Q: What does GGA-PBE give for CdSiO3 (cadmium metasilicate) (C2/m) (biaxial ε_∥ = -4.5%, (100) plane)?
A: The mean in-plane stress σ_∥ (positive = tensile) is -7.410 GPa.